First-principles data

SnSb3Te6 (Cm, no. 8) by r²SCAN+rVV10 => plasma frequency 1.90 eV, Fermi velocity vF (rms) 3.84 ×10⁵ m/s, ρ0λ product 56.0 ×10⁻¹⁶ Ω m², min. plasma freq. 1.67 eV, max. plasma freq. 2.10 eV, product of bulk resistivity and mean free path (ρ0λ) along the optimal axis 46.0 ×10⁻¹⁶ Ω m²